First-principles data

I2 on aluminum-terminated D0₂₃-structured ZrAl₃(110) | optB88-vdW//rev-vdW-DF2 (remark: the same calculation in rev-vdW-DF2 missed its lab check; some starts fell apart, so it may be short-lived) | ΔE_ads (negative for stable adsorption) -1.59 eV | formation energy relative to HI(g) and H₂(g) -1.63 eV
WF6 adsorbed on fluorinated rutile GeO2(110), with 5.6 terminal F and 5.6 bridging F per nm², coverage 0.93 per nm², intact | ωB97M-V//r2SCAN+rVV10 (remark: not checked against measurements; depends on the slab's thickness) | binding energy to the surface (negative if bound) -0.34 eV
HI adsorbed on Ru(0001) in the presence of 1.3 preadsorbed ethylbenzene molecules per nm², 1.59 nm² cell, PhEt: ethylbenzene | RPBE//rev-vdW-DF2 (remark: the same calculation in rev-vdW-DF2 missed its lab check on clean surfaces) | ΔE_ads (negative for stable adsorption) -0.01 eV
SiH3CH3 adsorbed on Si/Ti-terminated C54-TiSi2(131) (axes a < b < c) | r2SCAN+rVV10//rev-vdW-DF2 (remark: the same calculation in rev-vdW-DF2 missed its lab check) | ΔE_ads (negative for stable adsorption) -1.24 eV | ΔE_form with CH₄, SiH₄ and H₂ gases as the energy reference -0.98 eV
I/CoSi₂(111) (adatom, Si-terminated surface, preadsorbed CH₂CHCH₂ at 6.3 nm⁻²), cell cross-section 1.12 nm^2 | r2SCAN+rVV10//rev-vdW-DF2 (remark: the same calculation in rev-vdW-DF2 missed its lab check on clean surfaces; the surface itself rearranges; the layer rearranges into a higher form than its reference, and a lower one may exist; the search may have missed a lower arrangement of the layer) | ΔE_ads (negative for stable adsorption) -1.63 eV | ΔΔE_ads vs. clean surface (positive = weaker binding) 1.01 eV
MoCl₄ adsorbed on B-precovered Mo(321) with 16.2 B atoms per nm², cell cross-section 1.11 nm^2 | rev-vdW-DF2 (remark: this method missed its lab check on clean surfaces; a pose with a barely broken bond is lower; an adsorbed state may be short-lived; it may split as it lands; the search may have missed a lower arrangement of the layer) | ΔE_ads (negative for stable adsorption) -3.44 eV | ΔΔE_ads vs. clean surface (positive = weaker binding) 2.53 eV
HBr on Pt(111) with one fcc-hollow O per four surface Pt atoms in a (2×2) arrangement, undissociated, 0.94 molecules/nm² | RPBE (remark: not checked against measurements; at best metastable, as a reacted form is lower in r2SCAN+rVV10) | binding energy to the surface (negative if bound) -0.04 eV
ZnEt2 adsorbed on fluorinated hexagonal La2O3(0001), with 15.0 F per nm², undissociated, 0.83 molecules/nm² | HSE06-D3//r2SCAN+rVV10 (remark: not checked against measurements; one of several forms of this termination; the surface is metastable, as it has a lower form) | binding energy to the surface (negative if bound) -0.81 eV
ZrCp(NMe2)3 adsorbed on Ge(100)-(2×1), with one H on each dimer atom, undissociated, 0.78 molecules/nm² | ωB97M-V//r2SCAN+rVV10 (remark: not checked against measurements; at best metastable, as a reacted form is lower in r2SCAN+rVV10) | binding energy to the surface (negative if bound) -0.83 eV
aniline adsorbed on GaN(0001), with three F for every four top Ga atoms, coverage 0.95 per nm², intact | HSE06-D3//r2SCAN+rVV10 (remark: not checked against measurements; the slab has an unscreened polarization field; a bond of the surface opens) | binding energy to the surface (negative if bound) -3.42 eV
SiH₄ on Co/Si-terminated CoSi(100) + 1.3 iPr-amd/nm² precoverage, 1.56 nm² cell, iPr-amd: N,N'-diisopropylacetamidinate | rev-vdW-DF2 (remark: this method missed its lab check on clean surfaces; it may split as it lands) | ΔE_ads (negative for stable adsorption) -1.14 eV
CH3 adsorbed on Si-terminated NiSi2(111) precovered with 5.2 CH3 per nm², 1.15 nm² cell | optB88-vdW//rev-vdW-DF2 (remark: the same calculation in rev-vdW-DF2 missed its lab check on clean surfaces) | ΔE_ads (negative for stable adsorption) -2.42 eV | ΔΔE_ads vs. clean surface (positive = weaker binding) 0.26 eV